Calculated properties

MoVS4 (No. 187), -3.6% biaxial strain in the (0001) plane
functional: DFT-LDA
density of states within about 0.2 eV of the Fermi level: 0.466 states/eV per atom
largest spin moment on one atom: 0.000 μB

CaOsO2Te (No. 123)
functional: RPBE
density of states within about 0.2 eV of the Fermi level: 0.472 states/eV per atom
largest spin moment on one atom: 0.000 μB

NaCl-type scandium antimonide
functional: r2SCAN meta-GGA
density of states within about 0.2 eV of the Fermi level: 0.145 states/eV per atom
shear modulus (Hill average): 41.58 GPa
Young's modulus (Hill average): 104.2 GPa
elastic constant C11: 160.0 GPa
elastic constant C12: 25.78 GPa
elastic constant C44: 29.87 GPa

Au2Ga (I4/mmm)
functional: GGA-PBEsol
density of states within about 0.2 eV of the Fermi level: 0.294 states/eV per atom
mean Fermi velocity: 10.36 10⁵ m/s
shear modulus (Hill average): 9.26 GPa
Young's modulus (Hill average): 27.14 GPa
elastic constant C11: 134.3 GPa
elastic constant C12: 126.6 GPa

WMoSi4 (C2/m)
functional: PW91
density of states within about 0.2 eV of the Fermi level: 0.081 states/eV per atom

ordered PbGe0.5Si2.5 (No. 8)
functional: GGA-PBE
density of states within about 0.2 eV of the Fermi level: 0.089 states/eV per atom

CuBiS2 (No. 156)
functional: GGA-PBEsol
density of states within about 0.2 eV of the Fermi level: 0.543 states/eV per atom
mean Fermi velocity: 3.910 10⁵ m/s

ScTaSb2Cl2 (No. 10), at 6 GPa
functional: PBE+D3(BJ)
density of states within about 0.2 eV of the Fermi level: 0.496 states/eV per atom

TaAl (No. 187)
functional: LDA (VWN)
density of states within about 0.2 eV of the Fermi level: 0.512 states/eV per atom
mean Fermi velocity: 5.715 10⁵ m/s

half-Heusler MgAuSn, at 6 GPa
functional: GGA-PBE
density of states within about 0.2 eV of the Fermi level: 0.331 states/eV per atom
mean Fermi velocity: 10.30 10⁵ m/s
Drude plasma energy (mean over directions): 6.816 eV
resistivity times mean free path, ρλ (mean over directions): 11.70 10⁻¹⁶ Ω m²

KPtS6I (No. 149), -1.5% biaxial strain in the (10-10) plane
functional: GGA-PBE
density of states within about 0.2 eV of the Fermi level: 0.819 states/eV per atom

L21 MnRu2Si, +3% biaxial strain in the (001) plane, other dimensions held
functional: r2SCAN meta-GGA
density of states within about 0.2 eV of the Fermi level: 0.570 states/eV per atom
mean Fermi velocity: 3.735 10⁵ m/s
spin polarisation near the Fermi level: 85.50 %
largest spin moment on one atom: 3.521 μB

ordered Ge0.2Si0.8C (No. 160)
functional: DFT-LDA
density of states within about 0.2 eV of the Fermi level: 0.185 states/eV per atom

CoPtSn4 (No. 123)
functional: r2SCAN+rVV10
density of states within about 0.2 eV of the Fermi level: 0.287 states/eV per atom

Cu2CdSiO4 (No. 164)
functional: PBE+D3(BJ)
density of states within about 0.2 eV of the Fermi level: 0.445 states/eV per atom

RuCu2 (No. 139), on the lattice of CoCu2
functional: GGA-PBE
density of states within about 0.2 eV of the Fermi level: 0.733 states/eV per atom
mean Fermi velocity: 4.635 10⁵ m/s

Ge2SbGaTe5 (No. 156), +3% biaxial strain in the (0001) plane
functional: rev-vdW-DF2
remark: doubtful
density of states within about 0.2 eV of the Fermi level: 0.226 states/eV per atom

LiRuY2 (Fm-3m)
functional: PBEsol+SOC
density of states within about 0.2 eV of the Fermi level: 0.634 states/eV per atom
mean Fermi velocity: 4.494 10⁵ m/s

TaReS2Se2 (No. 156)
functional: r2SCAN+rVV10
density of states within about 0.2 eV of the Fermi level: 0.572 states/eV per atom
spin polarisation near the Fermi level: 21.35 %
largest spin moment on one atom: 0.556 μB

SrMg3 (No. 194), +0.75% biaxial strain in the (0001) plane
functional: r2SCAN meta-GGA
density of states within about 0.2 eV of the Fermi level: 0.646 states/eV per atom
mean in-plane stress, positive in tension: 0.302 GPa

MnSe (P63/mmc), +1.2% biaxial strain in the (11-20) plane
functional: GGA-PBEsol
remark: not the ground state
density of states within about 0.2 eV of the Fermi level: 0.761 states/eV per atom
mean Fermi velocity: 3.824 10⁵ m/s
spin polarisation near the Fermi level: -5.61 %
largest spin moment on one atom: 3.692 μB
energy relative to the unstrained cell: 0.676 meV/atom
mean in-plane stress, positive in tension: 0.868 GPa

MoReS3Se, nanosheet, +1% biaxial strain in its plane
functional: r2SCAN meta-GGA
density of states within about 0.2 eV of the Fermi level: 0.565 states/eV per atom

LaPdCu4 (No. 160), at 9 GPa
functional: GGA-PBEsol
density of states within about 0.2 eV of the Fermi level: 0.478 states/eV per atom

FeCo2CSn (No. 123)
functional: GGA-PBEsol
density of states within about 0.2 eV of the Fermi level: 0.792 states/eV per atom
spin polarisation near the Fermi level: 4.19 %
largest spin moment on one atom: 1.205 μB